Task: estimate the PET-OMat-S (machine-learned potential) result for monoclinic YInGaN$_{3}$ (space group C2/m, No. 12).
Answer: formation energy -0.4 eV/atom

Task: estimate the PBE result for tetragonal HfFe$_{2}$SnSb (space group I4mm, No. 107) (remark: not the ground state).
Answer: formation energy 0.1 eV/atom

Q: What does MACE-MPA-0 (machine-learned potential) give for monoclinic MgZnO$_{2}$ (space group C2/m, No. 12)?
A: The formation energy is -2.1 eV/atom.

Task: estimate the PBEsol result for orthorhombic CsRbGeBrI$_{5}$ (space group Imm2, No. 44).
Answer: formation energy -1.0 eV/atom

Task: estimate the rVV10 result for NbWS2Se2 (space group P-6m2) (remark: doubtful: it includes the strain energy of another functional's geometry).
Answer: formation energy -0.8 eV/atom

Task: estimate the PET-OMat-S (machine-learned potential) result for SbInP2 (space group Cm).
Answer: formation energy 0.1 eV/atom

Q: What does PBE give for orthorhombic ZrGe$_{3}$O$_{8}$ (space group C222, No. 21) (remark: doubtful: it includes the strain energy of another functional's geometry)?
A: The formation energy is -2.0 eV/atom.

Task: estimate the PBE result for monoclinic Y$_{2}$Al$_{3}$BN$_{6}$ (space group Cm, No. 8).
Answer: formation energy -1.1 eV/atom

Task: estimate the PBE+U result for orthorhombic Ba$_{2}$YV$_{3}$O$_{8}$ (space group Cmmm, No. 65).
Answer: formation energy -2.9 eV/atom

Task: estimate the SevenNet-0 (machine-learned potential) result for tetragonal Ca$_{2}$HfMnBi$_{4}$ (space group P$\bar{4}$m2, No. 115).
Answer: formation energy -0.3 eV/atom

Q: What does r2SCAN give for In3Na5O4 (space group P2)?
A: The formation energy is -1.1 eV/atom.

Q: What does PET-OMAD-S (machine-learned potential) give for HfNb2C3 (space group C2/m) (C2/m order with 44% unlike pairs)?
A: The formation energy is -0.8 eV/atom.

Q: What does r2SCAN give for tetragonal Sr$_{2}$HfZrO$_{6}$ (space group P4/mmm, No. 123) (remark: doubtful: it includes the strain energy of another functional's geometry)?
A: The formation energy is -3.7 eV/atom.

Experiment gives WC (P-6m2) a formation enthalpy of -38 kJ/mol (298 K).
Q: What does r2SCAN give for hexagonal tungsten carbide (space group P6$_{3}$mc, No. 186)?
A: The formation energy is 0.4 eV/atom.

Task: estimate the r2SCAN result for cubic CoGa$_{4}$ (space group Im$\bar{3}$m, No. 229) (remark: doubtful: it includes the strain energy of another functional's geometry).
Answer: formation energy -0.1 eV/atom

Task: estimate the PBEsol result for SnGeSiCO8 (space group Imm2).
Answer: formation energy -1.6 eV/atom